Relaxed structures from a DFT study of these cases:
- N on O's site with added H near the interface of amorphous HfO2 on amorphous In2O3
- N on O's site near the interface of amorphous HfO2 on amorphous In2O3

They can include metastable forms and reference structures, such as a clean host or a free molecule. Learned potentials proposed many of the starting structures, and made any amorphous part.

A periodic cell (HHf40In52NO157, charge +6), relaxed in r2SCAN:
251
Lattice="11 0 0 0 11 0 0 0 26.2338" pbc="T T T"
O 10.891 9.513 0.014
Hf 5.406 5.476 0.126
Hf 7.742 8.233 0.233
O 9.523 7.202 0.286
O 5.831 9.512 0.271
O 10.938 4.602 0.49
In 9.822 0.237 0.622
O 1.096 0.854 0.556
In 1.748 5.727 0.636
O 3.809 6.502 0.588
O 7.71 0.896 0.761
O 2.726 3.705 0.964
O 2.783 9.683 1.132
In 5.714 0.375 1.397
In 0.782 2.898 1.381
In 4.335 8.331 1.416
O 3.788 1.305 1.598
O 8.677 9.409 1.718
O 6.574 7.489 1.836
O 9.944 1.97 1.883
O 5.594 4.644 1.915
In 10.69 8.381 1.896
In 7.955 2.788 1.965
O 1.42 7.259 2.137
In 2.131 0.169 2.432
In 4.216 3.122 2.638
O 6.097 2.063 2.687
O 1.089 4.743 2.921
O 8.344 4.613 3
O 0.192 10.229 3.103
In 6.644 5.869 3.206
O 1.386 1.948 3.308
In 7.369 9.076 3.313
O 5.564 10.2 3.296
O 4.21 7.533 3.405
In 10.216 5.332 3.513
O 9.988 7.445 3.719
In 2.378 6.447 3.782
In 10.334 1.377 3.897
O 8.295 1.884 4.061
O 3.542 4.502 4.153
O 2.643 10.566 4.517
In 6.357 0.938 4.556
O 7.118 7.425 4.562
O 4.317 1.976 4.71
In 1.644 3.558 4.664
O 10.492 3.408 4.822
In 4.163 9.105 4.785
In 0.774 9.55 5.022
O 7.798 10.293 4.986
O 6.427 4.877 5.115
In 8.281 3.577 5.305
O 2.22 8.035 5.328
O 1.395 5.539 5.597
O 9.214 5.47 5.603
In 9.043 7.508 5.61
O 10.679 0.423 5.729
In 4.805 3.72 5.751
In 3.174 0.838 6.117
O 6.737 2.397 6.214
In 6.103 6.597 6.316
O 5.097 10.827 6.313
O 10.382 8.864 6.517
O 1.914 2.53 6.558
O 4.619 8.074 6.608
In 8.948 10.495 6.657
In 10.778 4.846 6.859
In 2.642 6.714 7.013
O 4.489 5.403 7.144
O 7.56 7.939 7.11
In 0.287 1.475 7.513
O 9.767 3.021 7.47
O 1.889 10.883 7.645
O 4.42 2.731 7.695
In 5.978 1.274 7.785
In 5.738 9.309 7.918
O 1.534 4.979 8.148
O 10.061 6.396 8.175
O 7.409 10.716 8.155
O 7.431 5.063 8.367
O 10.095 10.953 8.48
In 2.689 3.414 8.632
O 1.69 7.634 8.623
In 0.348 9.188 8.565
In 5.591 4.357 8.83
In 8.2 7.037 8.895
O 4.693 10.963 9.098
In 8.636 3.446 9.175
O 6.144 7.756 9.326
O 1.313 2.047 9.433
O 6.618 2.454 9.477
In 2.619 0.274 9.641
In 0.557 6.03 9.642
O 9.394 8.625 9.828
O 4.007 4.349 10.034
In 8.579 10.738 10.01
O 10.181 4.454 10.196
O 1.341 9.869 10.439
O 9.176 1.893 10.675
In 5.522 1.046 10.855
O 6.585 10.16 11.015
In 0.192 2.867 11.079
O 7.89 6.56 11.217
In 5.525 8.328 11.179
O 3.513 1.29 11.283
O 7.382 4.496 11.28
O 3.7 7.304 11.34
O 0.551 7.1 11.444
O 1.659 4.571 11.475
In 3.627 5.291 11.851
N 7.835 5.502 11.874
In 9.792 8.279 11.867
In 2.045 8.562 11.871
O 9.021 10.275 12.042
In 8.178 2.626 12.43
O 6.616 1.32 12.563
O 0.798 1.74 12.778
In 0.442 5.537 12.928
In 2.932 2.313 13.031
O 4.464 3.743 13.01
O 9.997 3.969 13.031
O 5.983 8.483 13.2
In 7.15 10.318 13.224
O 0.296 9.115 13.284
O 3.24 9.17 13.448
O 9.657 6.961 13.469
In 10.327 10.967 13.51
H 6.653 6.999 13.893
O 9.224 1.688 14.026
O 7.253 3.638 14.228
O 1.563 3.988 14.201
In 8.676 5.271 14.195
O 4.035 6.083 14.168
O 6.768 6.21 14.483
O 3.636 1.088 14.558
O 8.868 9.491 14.63
Hf 0.094 2.699 14.661
Hf 5.274 4.322 14.808
O 0.792 6.459 14.799
Hf 4.469 8.161 14.779
In 2.261 10.501 14.753
O 6.909 0.368 15.127
O 0.512 0.609 15.146
Hf 10.542 8.142 15.151
Hf 2.438 5.554 15.586
Hf 7.891 2.181 15.67
O 9.6 3.789 15.655
O 1.292 8.908 15.685
O 6.185 8.473 15.783
O 3.58 3.86 15.858
O 3.872 9.802 16.026
O 9.045 6.423 16.132
Hf 4.9 0.651 16.21
O 5.877 2.619 16.204
O 3.369 7.235 16.329
Hf 8.11 10.103 16.514
O 9.158 0.871 16.576
O 0.819 2.537 16.606
O 5.752 5.34 16.625
Hf 7.077 6.933 16.618
O 10.039 9.291 16.891
Hf 9.308 4.74 17.448
O 1.796 5.08 17.393
Hf 2.266 8.563 17.445
Hf 0.103 0.819 17.459
O 8.009 3.202 17.531
O 6.269 10.758 17.457
O 3.623 1.19 17.6
Hf 2.54 3.124 17.694
O 7.819 8.396 17.759
O 1.479 10.414 17.917
Hf 6.217 4.009 18.038
O 0.674 7.485 18.094
O 7.619 5.636 18.297
O 4.38 3.473 18.517
O 10.629 4.489 18.808
O 8.511 10.392 18.784
O 1.492 1.703 18.928
Hf 9.98 8.64 18.898
O 10.076 1.602 19.04
Hf 6.573 9.699 19.138
O 3.198 9.069 19.199
Hf 2.932 0.163 19.422
Hf 1.234 5.854 19.412
O 5.843 7.84 19.357
O 2.132 3.906 19.639
O 3.16 6.318 19.574
O 9.018 7.243 19.897
O 4.975 10.737 19.898
O 6.089 4.502 20.081
Hf 0.237 2.951 20.181
Hf 7.11 6.435 20.321
O 10.51 9.951 20.285
Hf 8.938 0.613 20.434
Hf 4.087 3.668 20.523
O 7.2 1.802 20.568
O 0.468 7.468 20.612
Hf 4.037 7.698 20.56
O 3.66 1.706 20.769
O 7.208 10.23 21.038
O 0.31 4.932 21.187
O 1.937 10.742 21.202
O 9.575 2.497 21.346
O 8.453 5.125 21.254
Hf 5.636 0.778 21.555
O 5.473 6.723 21.6
Hf 7.478 3.477 21.824
Hf 0.855 9.106 21.777
Hf 9.887 6.538 21.862
O 1.086 2.466 21.995
O 3.206 4.739 21.955
O 7.817 7.573 22.016
O 5.375 2.854 22.133
O 2.761 8.026 22.074
O 9.312 0.135 22.374
O 10.012 8.533 22.652
O 4.251 10.901 22.708
Hf 2.474 1.057 22.829
Hf 8.051 9.57 22.893
Hf 1.316 4.443 23.043
O 6.493 4.788 23.168
O 0.578 6.442 23.244
Hf 10.228 1.772 23.305
O 6.766 0.316 23.471
O 8.209 2.755 23.498
Hf 6.598 6.779 23.492
Hf 4.458 4.374 23.555
O 6.195 8.806 23.681
O 0.81 0.567 23.808
O 2.981 2.824 23.788
O 1.174 9.012 23.845
O 9.099 6.296 23.913
O 10.759 3.649 24.032
Hf 2.649 7.301 24.061
O 4.669 6.356 24.169
O 2.521 5.234 24.477
Hf 5.038 10.296 24.527
Hf 10.473 7.876 24.703
O 3.145 0.42 24.844
O 8.606 9.059 24.811
O 3.548 8.899 24.942
O 9.342 1.097 25.019
Hf 7.422 1.772 25.088
In 9.402 4.745 25.334
O 4.983 3.793 25.427
O 5.488 1.108 25.572
O 6.899 6.581 25.569
O 1.278 7.356 25.619
Hf 1.794 10.091 25.566
In 3.523 2.224 25.853
O 7.865 3.559 26.148

A periodic cell (HHf40In52NO157, charge +6), relaxed in r2SCAN:
251
Lattice="11 0 0 0 11 0 0 0 26.2338" pbc="T T T"
O 10.895 9.526 0.005
Hf 5.423 5.467 0.111
Hf 7.746 8.242 0.205
O 9.526 7.21 0.27
O 5.831 9.522 0.27
O 10.927 4.616 0.503
In 9.821 0.247 0.615
O 1.097 0.869 0.558
In 1.759 5.72 0.573
O 3.824 6.488 0.578
O 7.705 0.91 0.758
O 2.718 3.707 0.972
O 2.769 9.68 1.132
In 5.71 0.386 1.391
In 0.776 2.911 1.396
In 4.328 8.332 1.369
O 3.783 1.31 1.602
O 8.689 9.426 1.691
O 6.599 7.505 1.825
O 9.939 1.979 1.887
O 5.598 4.646 1.911
In 10.703 8.379 1.867
In 7.947 2.798 1.95
O 1.407 7.217 2.115
In 2.121 0.176 2.422
In 4.213 3.129 2.639
O 6.093 2.073 2.686
O 1.077 4.718 2.948
O 8.324 4.616 3.041
O 0.197 10.218 3.1
In 6.606 5.902 3.199
O 1.376 1.943 3.331
In 7.38 9.091 3.28
O 5.574 10.213 3.297
O 4.227 7.515 3.364
In 10.216 5.345 3.501
O 9.976 7.447 3.687
In 2.388 6.427 3.751
In 10.325 1.38 3.902
O 8.289 1.883 4.046
O 3.534 4.505 4.159
O 2.658 10.559 4.504
In 6.367 0.944 4.554
O 7.099 7.454 4.553
O 4.33 1.993 4.718
In 1.63 3.556 4.689
In 4.181 9.094 4.736
O 10.468 3.411 4.857
In 0.789 9.545 5.011
O 7.832 10.286 4.965
O 6.407 4.91 5.108
In 8.256 3.628 5.224
O 2.237 8.022 5.285
O 1.399 5.538 5.619
O 9.212 5.502 5.636
In 9.029 7.542 5.563
O 10.692 0.423 5.73
In 4.804 3.739 5.761
In 3.186 0.829 6.098
O 6.766 2.433 6.211
In 6.114 6.621 6.322
O 5.125 10.856 6.296
O 10.399 8.852 6.51
O 1.945 2.523 6.57
O 4.636 8.105 6.577
In 8.964 10.494 6.648
In 10.776 4.881 6.886
In 2.668 6.725 6.979
O 7.596 7.933 7.114
O 4.499 5.434 7.156
In 0.314 1.463 7.514
O 9.872 3.045 7.579
O 1.9 10.878 7.636
O 4.453 2.779 7.712
In 5.98 1.292 7.757
In 5.754 9.324 7.908
O 7.421 10.737 8.123
O 1.536 4.961 8.179
O 10.12 6.379 8.286
O 7.447 5.047 8.394
O 10.105 10.944 8.483
O 1.746 7.663 8.589
In 0.347 9.174 8.564
In 2.711 3.409 8.651
In 5.581 4.409 8.867
In 8.224 7.029 8.903
In 8.564 3.354 9.131
O 4.692 10.962 9.058
O 6.134 7.737 9.285
O 1.329 2.038 9.443
O 6.611 2.442 9.474
In 2.631 0.243 9.632
In 0.707 6.089 9.678
O 9.399 8.619 9.845
In 8.583 10.707 10.003
O 3.999 4.36 10.075
O 10.087 4.493 10.252
O 1.347 9.85 10.432
O 9.217 1.933 10.671
In 5.534 1.001 10.82
O 6.63 10.143 10.919
In 0.255 2.795 11.1
H 9.774 4.63 11.172
O 7.765 6.601 11.237
In 5.537 8.312 11.152
O 3.531 1.272 11.261
O 7.267 4.53 11.285
O 3.69 7.299 11.313
O 1.591 4.622 11.415
O 0.546 7.118 11.471
In 3.615 5.297 11.917
N 7.679 5.543 11.897
In 9.791 8.306 11.899
In 2.052 8.573 11.901
O 9.034 10.308 12.049
In 8.164 2.612 12.431
O 6.619 1.288 12.52
O 0.875 1.765 12.811
O 9.912 4.056 12.856
In 3.01 2.278 13.045
In 0.442 5.566 12.993
O 4.477 3.747 13.053
O 5.908 8.633 13.148
In 7.148 10.326 13.216
O 0.294 9.108 13.301
O 9.653 6.944 13.465
O 3.222 9.133 13.483
In 10.296 10.927 13.608
O 9.278 1.716 14.007
O 3.992 6.098 14.119
O 7.255 3.557 14.175
O 1.536 4.038 14.185
In 8.556 5.322 14.176
O 3.661 1.052 14.556
O 8.875 9.487 14.622
Hf 0.121 2.704 14.677
O 6.664 6.024 14.706
Hf 4.56 8.136 14.729
O 0.788 6.471 14.85
In 2.279 10.471 14.782
Hf 5.342 4.363 14.858
O 6.918 0.379 15.116
O 0.544 0.615 15.165
Hf 10.524 8.114 15.196
O 9.617 3.843 15.577
Hf 2.462 5.572 15.6
Hf 7.909 2.177 15.662
O 1.273 8.906 15.714
O 6.253 8.51 15.774
O 3.558 3.865 15.871
O 3.913 9.786 16.017
O 9.057 6.472 16.145
Hf 4.909 0.643 16.208
O 5.897 2.637 16.214
O 3.405 7.244 16.319
Hf 8.081 10.068 16.508
O 9.168 0.85 16.552
O 0.811 2.552 16.607
Hf 7.013 6.881 16.609
O 5.61 5.346 16.811
O 10.028 9.302 16.894
Hf 9.336 4.77 17.405
O 1.798 5.094 17.405
Hf 2.287 8.55 17.439
Hf 0.107 0.809 17.455
O 8.047 3.225 17.481
O 6.276 10.772 17.462
O 3.609 1.178 17.577
Hf 2.559 3.138 17.683
O 7.814 8.384 17.767
O 1.488 10.409 17.916
Hf 6.232 3.976 18.074
O 0.673 7.492 18.094
O 7.647 5.614 18.297
O 4.393 3.404 18.548
O 10.627 4.493 18.8
O 8.502 10.393 18.783
O 1.491 1.708 18.92
Hf 9.959 8.638 18.882
O 10.074 1.597 19.034
Hf 6.571 9.698 19.134
O 3.199 9.066 19.206
Hf 2.928 0.166 19.409
Hf 1.23 5.856 19.407
O 5.84 7.841 19.365
O 2.132 3.908 19.642
O 3.161 6.308 19.576
O 9.034 7.225 19.901
O 4.972 10.755 19.883
O 6.088 4.503 20.1
Hf 0.232 2.953 20.167
Hf 7.119 6.433 20.299
O 10.501 9.944 20.274
Hf 8.933 0.616 20.426
Hf 4.074 3.669 20.529
O 7.192 1.811 20.56
O 0.48 7.461 20.618
Hf 4.039 7.688 20.555
O 3.645 1.705 20.787
O 7.196 10.238 21.037
O 0.301 4.931 21.19
O 1.929 10.748 21.195
O 9.569 2.501 21.338
O 8.44 5.132 21.273
Hf 5.625 0.782 21.542
O 5.48 6.709 21.599
Hf 7.47 3.481 21.823
Hf 0.853 9.109 21.758
Hf 9.89 6.539 21.853
O 1.075 2.47 21.994
O 3.197 4.75 21.97
O 7.813 7.589 22.002
O 5.367 2.856 22.138
O 2.771 8.031 22.072
O 9.31 0.139 22.368
O 10.014 8.536 22.643
O 4.251 10.896 22.703
Hf 2.47 1.058 22.818
Hf 8.051 9.571 22.882
Hf 1.31 4.444 23.042
O 6.491 4.775 23.196
O 0.58 6.447 23.248
Hf 10.227 1.778 23.296
O 6.764 0.32 23.474
O 8.21 2.757 23.496
Hf 6.596 6.776 23.467
Hf 4.455 4.369 23.556
O 6.206 8.804 23.697
O 0.808 0.575 23.81
O 2.968 2.827 23.79
O 1.18 9.022 23.828
O 9.098 6.306 23.905
O 10.755 3.653 24.037
Hf 2.654 7.307 24.046
O 4.664 6.352 24.161
O 2.503 5.239 24.5
Hf 5.042 10.305 24.517
Hf 10.477 7.886 24.685
O 3.145 0.418 24.839
O 8.623 9.078 24.801
O 3.553 8.897 24.945
O 9.339 1.108 25.017
Hf 7.418 1.775 25.078
In 9.399 4.755 25.327
O 4.968 3.785 25.431
O 5.483 1.112 25.57
O 6.901 6.589 25.556
O 1.286 7.388 25.612
Hf 1.793 10.089 25.551
In 3.504 2.222 25.853
O 7.852 3.578 26.146

A periodic cell (HHf40In52NO157, charge +6), relaxed in r2SCAN:
251
Lattice="11 0 0 0 11 0 0 0 26.2338" pbc="T T T"
O 10.896 9.522 0
Hf 5.453 5.417 0.122
Hf 7.759 8.235 0.227
O 9.538 7.209 0.283
O 5.838 9.5 0.283
O 10.945 4.596 0.459
In 1.767 5.699 0.543
In 9.825 0.241 0.627
O 1.104 0.871 0.551
O 3.847 6.437 0.576
O 7.709 0.911 0.766
O 2.737 3.689 0.977
O 2.753 9.67 1.127
In 4.305 8.314 1.296
In 5.726 0.369 1.405
In 0.776 2.913 1.395
O 3.801 1.293 1.611
O 8.711 9.44 1.707
O 9.944 1.976 1.896
O 5.641 4.636 1.931
O 6.684 7.512 1.882
In 10.706 8.368 1.869
In 7.957 2.801 1.962
O 1.405 7.195 2.091
In 2.124 0.173 2.411
In 4.234 3.121 2.642
O 6.109 2.065 2.701
O 1.073 4.692 2.921
O 8.361 4.612 3.066
O 0.202 10.216 3.08
In 6.651 5.908 3.221
O 1.382 1.929 3.324
O 4.236 7.506 3.296
In 7.423 9.093 3.319
O 5.606 10.216 3.321
In 10.248 5.366 3.559
In 2.408 6.404 3.706
O 10.033 7.479 3.764
In 10.342 1.383 3.912
O 8.305 1.867 4.071
O 3.546 4.525 4.147
O 2.655 10.541 4.498
In 6.366 0.951 4.571
O 7.165 7.464 4.619
O 4.302 2.024 4.71
In 1.664 3.533 4.665
In 4.169 9.075 4.657
O 10.496 3.415 4.866
In 0.774 9.495 4.97
O 7.817 10.275 5.03
O 6.401 4.933 5.114
In 8.261 3.623 5.233
O 2.242 7.988 5.252
O 1.369 5.518 5.559
O 10.739 0.413 5.728
O 9.207 5.482 5.66
In 9.051 7.521 5.661
In 4.798 3.762 5.77
In 3.177 0.82 6.085
O 6.741 2.475 6.191
In 6.103 6.644 6.328
O 5.144 10.953 6.305
O 4.674 8.176 6.495
O 10.409 8.865 6.525
O 1.958 2.51 6.563
In 9.009 10.535 6.659
In 10.806 4.771 6.851
In 2.605 6.668 6.941
O 4.506 5.485 7.172
O 7.528 7.899 7.296
In 0.346 1.456 7.537
O 9.82 2.967 7.51
O 4.476 2.841 7.738
O 1.923 10.862 7.665
In 6.013 1.361 7.775
In 5.742 9.432 7.808
O 1.59 4.941 8.119
O 10.258 6.416 8.115
O 7.437 10.767 8.12
O 7.49 5.071 8.425
In 0.448 9.172 8.544
O 10.145 10.914 8.498
O 1.817 7.625 8.611
In 2.744 3.419 8.726
In 5.633 4.388 8.891
In 8.437 6.907 8.893
O 4.705 0.039 9.05
In 8.673 3.395 9.184
H 4.582 7.447 9.163
O 5.477 7.819 9.246
O 1.34 2.055 9.462
O 6.658 2.478 9.489
In 2.639 0.28 9.67
In 0.695 5.997 9.663
O 9.383 8.566 9.828
In 8.606 10.712 9.992
O 4.039 4.445 10.083
O 10.177 4.498 10.167
O 1.381 9.842 10.433
O 9.21 1.895 10.681
In 5.561 0.994 10.82
O 6.639 10.079 10.869
In 0.192 2.908 11.101
O 7.573 6.678 11.162
O 3.562 1.304 11.28
O 7.23 4.575 11.278
In 5.475 8.385 11.281
O 1.651 4.631 11.428
O 0.536 7.112 11.428
O 3.687 7.297 11.353
N 7.647 5.602 11.834
In 9.78 8.279 11.877
In 2.026 8.551 11.919
In 3.635 5.298 11.964
O 9.052 10.282 12.019
In 8.195 2.63 12.428
O 6.681 1.253 12.488
O 0.833 1.76 12.768
In 0.402 5.55 12.929
O 9.961 3.984 12.991
In 2.974 2.3 13.061
O 4.492 3.733 13.07
O 5.93 8.689 13.232
O 0.288 9.095 13.281
In 7.217 10.338 13.254
O 9.627 6.941 13.443
O 3.229 9.135 13.479
In 10.361 10.959 13.516
O 9.257 1.673 14.013
O 4.003 6.099 14.134
O 7.256 3.547 14.164
O 1.559 4.009 14.164
In 8.566 5.306 14.168
O 3.658 1.06 14.558
O 8.883 9.504 14.611
Hf 0.099 2.712 14.651
O 6.684 6.014 14.705
O 0.781 6.459 14.791
Hf 4.547 8.149 14.776
In 2.283 10.474 14.788
Hf 5.348 4.361 14.865
O 6.916 0.385 15.133
O 0.546 0.617 15.14
Hf 10.52 8.116 15.168
O 9.594 3.805 15.613
Hf 2.444 5.564 15.58
Hf 7.917 2.18 15.671
O 1.272 8.893 15.698
O 6.24 8.495 15.815
O 3.558 3.871 15.877
O 3.909 9.789 16.026
O 9.073 6.455 16.14
Hf 4.913 0.653 16.207
O 5.899 2.643 16.215
O 3.379 7.239 16.324
Hf 8.09 10.072 16.51
O 9.168 0.849 16.569
O 0.81 2.554 16.599
Hf 7.031 6.869 16.61
O 5.616 5.351 16.812
O 10.028 9.288 16.879
Hf 0.111 0.82 17.444
Hf 9.334 4.756 17.417
O 1.779 5.096 17.392
Hf 2.263 8.544 17.443
O 8.037 3.215 17.508
O 6.272 10.765 17.464
O 3.615 1.18 17.58
Hf 2.553 3.143 17.674
O 7.832 8.376 17.775
O 1.489 10.413 17.898
Hf 6.228 3.979 18.078
O 0.659 7.489 18.106
O 7.649 5.613 18.304
O 4.389 3.406 18.548
O 10.626 4.482 18.811
O 8.5 10.391 18.781
O 1.494 1.706 18.917
Hf 9.937 8.631 18.869
O 10.08 1.585 19.039
Hf 6.569 9.691 19.131
O 3.189 9.061 19.203
Hf 2.928 0.163 19.401
Hf 1.226 5.849 19.411
O 5.842 7.834 19.365
O 2.131 3.906 19.64
O 3.158 6.303 19.576
O 9.039 7.213 19.909
O 4.97 10.744 19.884
O 6.087 4.497 20.107
Hf 0.235 2.943 20.169
Hf 7.12 6.427 20.305
O 10.495 9.926 20.27
Hf 8.935 0.606 20.427
Hf 4.072 3.662 20.528
Hf 4.041 7.683 20.549
O 7.194 1.802 20.567
O 0.491 7.44 20.636
O 3.649 1.697 20.787
O 7.197 10.229 21.038
O 0.301 4.918 21.197
O 1.927 10.742 21.191
O 9.571 2.489 21.343
O 8.441 5.122 21.279
Hf 5.626 0.774 21.539
O 5.481 6.706 21.6
Hf 7.47 3.472 21.829
Hf 0.851 9.101 21.75
Hf 9.893 6.528 21.858
O 1.08 2.456 21.994
O 3.196 4.74 21.973
O 7.815 7.578 22.01
O 5.367 2.849 22.141
O 2.778 8.027 22.07
O 9.313 0.126 22.37
O 10.017 8.525 22.648
O 4.254 10.885 22.702
Hf 2.472 1.047 22.816
Hf 8.054 9.559 22.886
Hf 1.312 4.431 23.041
O 6.493 4.769 23.206
Hf 10.228 1.762 23.298
O 0.578 6.432 23.258
O 6.767 0.314 23.479
O 8.211 2.753 23.505
Hf 6.592 6.771 23.476
Hf 4.455 4.358 23.557
O 6.204 8.799 23.693
O 0.812 0.564 23.814
O 2.967 2.815 23.794
O 1.188 9.014 23.82
O 9.096 6.298 23.916
O 10.753 3.638 24.025
Hf 2.66 7.298 24.037
O 4.66 6.342 24.151
O 2.504 5.228 24.504
Hf 5.046 10.298 24.514
Hf 10.482 7.875 24.688
O 3.151 0.403 24.835
O 8.621 9.064 24.806
O 9.339 1.102 25.025
O 3.562 8.877 24.964
Hf 7.417 1.764 25.083
In 9.398 4.73 25.311
O 4.978 3.753 25.427
Hf 1.786 10.082 25.541
O 5.488 1.087 25.582
O 6.888 6.597 25.576
O 1.298 7.388 25.609
In 3.503 2.2 25.858
O 7.839 3.582 26.155

A periodic cell (HHf40In52NO157, charge +6), relaxed in r2SCAN:
251
Lattice="11 0 0 0 11 0 0 0 26.2338" pbc="T T T"
Hf 5.432 5.465 0.116
Hf 7.736 8.248 0.243
O 5.818 9.534 0.257
In 1.813 5.651 0.427
O 10.788 4.644 0.478
O 9.503 7.194 0.463
In 9.801 0.282 0.579
O 1.075 0.851 0.565
O 3.818 6.485 0.559
O 7.676 0.927 0.701
O 2.649 3.692 0.938
O 2.675 9.616 1.167
In 4.325 8.342 1.343
In 5.695 0.392 1.387
In 0.744 2.899 1.458
O 3.747 1.311 1.591
O 8.657 9.524 1.677
O 6.551 7.523 1.818
O 9.918 1.969 1.877
In 7.917 2.794 1.911
O 5.561 4.652 1.917
In 10.702 8.576 1.915
O 1.095 6.995 2.08
In 10.168 5.669 2.307
In 2.118 0.177 2.445
O 6.057 2.08 2.646
In 4.173 3.131 2.659
O 0.847 4.58 2.929
O 8.378 4.673 2.96
In 6.612 5.919 3.172
O 0.223 10.214 3.182
O 4.07 7.517 3.295
In 7.418 9.124 3.317
O 5.564 10.199 3.277
O 1.317 1.9 3.375
O 9.749 7.416 3.522
In 2.233 6.402 3.742
In 10.28 1.349 3.947
O 8.259 1.874 3.919
O 3.388 4.523 4.123
O 7.111 7.463 4.531
O 2.691 10.588 4.523
In 6.335 0.971 4.552
O 4.308 2.055 4.667
In 1.465 3.578 4.684
In 4.146 9.073 4.682
O 7.838 10.367 4.947
In 8.262 3.638 5.03
O 6.347 4.967 5.041
O 10.389 3.284 5.142
In 0.854 9.626 5.152
O 2.218 8.003 5.283
In 9.114 7.411 5.487
O 1.264 5.566 5.608
In 4.746 3.815 5.714
O 10.658 0.372 5.759
In 3.217 0.893 6.114
O 6.77 2.51 6.108
O 8.846 5.389 6.096
In 6.088 6.73 6.28
O 5.166 10.996 6.305
O 4.669 8.24 6.542
O 10.406 8.765 6.468
O 1.929 2.536 6.562
In 8.941 10.363 6.672
In 10.783 4.718 6.922
H 8.315 5.331 6.946
In 2.566 6.681 6.992
O 7.686 7.962 7.036
O 4.488 5.529 7.099
In 0.306 1.439 7.529
O 1.916 10.866 7.605
In 6.073 1.41 7.728
O 4.474 2.855 7.664
O 9.897 2.981 7.758
In 5.716 9.447 7.918
O 7.429 10.781 8.127
O 1.581 4.957 8.16
O 10.101 6.338 8.23
O 7.483 5.128 8.346
O 10.12 10.881 8.474
O 1.71 7.62 8.626
In 0.356 9.146 8.621
In 2.739 3.405 8.7
In 5.609 4.462 8.795
In 8.248 7.123 8.883
O 4.7 0.072 9.042
O 6.171 7.828 9.241
In 8.65 3.49 9.296
O 1.36 2.026 9.451
O 6.646 2.54 9.453
In 2.644 0.268 9.644
In 0.607 5.989 9.684
O 9.431 8.632 9.845
In 8.601 10.77 10.015
O 4.067 4.394 10.051
O 10.19 4.488 10.334
O 1.391 9.853 10.441
O 9.202 1.888 10.715
In 5.548 1.094 10.817
O 6.628 10.208 10.905
In 0.229 2.851 11.09
In 5.579 8.359 11.136
O 7.823 6.613 11.218
O 3.542 1.328 11.271
O 7.369 4.535 11.279
O 3.761 7.317 11.305
O 1.697 4.596 11.463
O 0.568 7.107 11.455
In 3.674 5.313 11.903
N 7.776 5.555 11.881
In 9.804 8.285 11.895
In 2.082 8.535 11.878
O 9.04 10.28 12.043
O 6.641 1.331 12.52
In 8.214 2.635 12.468
O 0.829 1.75 12.788
In 0.425 5.525 12.929
In 2.974 2.336 13.052
O 4.513 3.754 13.055
O 9.976 3.982 13.085
O 5.933 8.664 13.143
In 7.166 10.367 13.201
O 0.311 9.106 13.289
O 9.66 6.946 13.467
O 3.23 9.117 13.474
In 10.341 10.947 13.545
O 9.256 1.667 14.046
O 4.01 6.103 14.117
O 7.272 3.56 14.211
O 1.58 3.994 14.187
In 8.584 5.316 14.196
O 3.655 1.072 14.547
O 8.891 9.489 14.614
Hf 0.103 2.714 14.659
O 6.678 6.031 14.693
Hf 4.581 8.134 14.707
In 2.287 10.476 14.749
Hf 5.362 4.362 14.848
O 0.797 6.448 14.805
O 6.913 0.378 15.121
O 0.547 0.613 15.162
Hf 10.54 8.113 15.154
Hf 2.469 5.568 15.57
Hf 7.921 2.171 15.697
O 9.598 3.774 15.668
O 1.282 8.907 15.696
O 6.266 8.508 15.779
O 3.576 3.868 15.88
O 3.918 9.788 16
Hf 4.915 0.642 16.184
O 5.904 2.637 16.233
O 9.061 6.435 16.155
O 3.41 7.243 16.305
Hf 8.088 10.048 16.482
O 9.165 0.826 16.585
O 0.825 2.553 16.612
Hf 7.022 6.872 16.597
O 5.62 5.35 16.804
O 10.031 9.27 16.882
Hf 0.12 0.812 17.427
Hf 9.324 4.748 17.434
O 1.813 5.103 17.399
Hf 2.297 8.554 17.407
O 8.033 3.202 17.549
O 6.277 10.76 17.456
O 3.624 1.173 17.576
Hf 2.565 3.143 17.658
O 7.825 8.372 17.775
O 1.493 10.41 17.907
Hf 6.222 3.976 18.069
O 0.694 7.497 18.106
O 7.633 5.615 18.312
O 4.392 3.399 18.56
O 10.642 4.488 18.813
O 8.508 10.378 18.792
O 1.505 1.704 18.921
Hf 9.954 8.63 18.86
O 10.088 1.583 19.038
Hf 6.579 9.692 19.116
O 3.208 9.059 19.189
Hf 2.935 0.166 19.38
Hf 1.246 5.853 19.39
O 5.846 7.837 19.372
O 2.135 3.906 19.644
O 3.182 6.281 19.605
O 9.052 7.207 19.905
O 4.977 10.753 19.878
Hf 0.243 2.942 20.15
O 6.092 4.494 20.119
Hf 7.123 6.427 20.292
O 10.501 9.923 20.277
Hf 8.943 0.601 20.415
Hf 4.07 3.675 20.524
Hf 4.046 7.695 20.541
O 7.206 1.804 20.579
O 0.501 7.446 20.636
O 3.661 1.706 20.793
O 7.196 10.228 21.042
O 0.303 4.919 21.201
O 1.941 10.74 21.187
O 9.579 2.489 21.347
O 8.448 5.126 21.281
Hf 5.628 0.78 21.522
O 5.484 6.709 21.599
Hf 0.853 9.109 21.748
Hf 7.478 3.482 21.823
Hf 9.909 6.533 21.836
O 1.088 2.455 21.983
O 3.203 4.753 21.989
O 7.824 7.578 22.014
O 2.786 8.047 22.073
O 5.381 2.857 22.157
O 9.316 0.121 22.365
O 10.023 8.519 22.66
O 4.263 10.9 22.702
Hf 2.482 1.047 22.797
Hf 8.06 9.555 22.874
Hf 1.331 4.431 23.017
O 6.504 4.784 23.217
O 0.603 6.435 23.247
Hf 10.253 1.748 23.268
O 6.783 0.337 23.48
O 8.264 2.852 23.54
Hf 6.566 6.797 23.461
Hf 4.476 4.355 23.554
O 6.193 8.825 23.671
O 0.816 0.545 23.787
O 2.977 2.817 23.78
O 1.17 8.998 23.834
O 9.142 6.283 23.927
Hf 2.654 7.312 24.023
O 10.831 3.593 24.063
O 4.644 6.354 24.14
O 2.489 5.231 24.52
Hf 5.027 10.305 24.514
Hf 10.482 7.846 24.691
O 3.128 0.402 24.837
O 8.611 8.993 24.803
O 9.323 1.1 24.978
Hf 7.388 1.749 25.039
O 3.543 8.892 24.961
In 9.305 4.588 25.141
O 4.932 3.795 25.445
O 6.891 6.611 25.55
Hf 1.774 10.082 25.549
O 5.451 1.117 25.555
O 1.281 7.378 25.616
In 3.479 2.212 25.841
O 7.771 3.583 26.134
O 10.859 9.529 26.212
